{"formula": "TaReO6", "sg": "R-3, No. 148", "xc": "DD-r2SCANH with spin-orbit coupling", "lowest direct band-to-band transition energy minus band gap in DD-r2SCANH [eV]": 0.06}
{"formula": "TlOCl", "sg": "Pmmn, No. 59", "xc": "r2SCAN+rVV10", "theoretical density [g/cm3]": 6.78, "E_compound − E_competing phases [meV per atom]": -1, "E_coh per atom [eV/atom]": 3.06}
{"formula": "Si2O(PO4)2", "sg": "R-3m, No. 166", "xc": "DD-r2SCANH", "lowest direct band-to-band transition energy minus band gap in DD-r2SCANH [eV]": 0.38}
{"formula": "WS2 doped to 10^19.8 cm⁻³ with niobium and grown at 1100 °C with the anion chemical potential a fraction 0.76 of the way from the anion-poor to the anion-rich limit", "xc": "r2SCAN", "remark": "in holes, at the solubility limit", "base-10 logarithm of the doping limit per cm³": 20.84}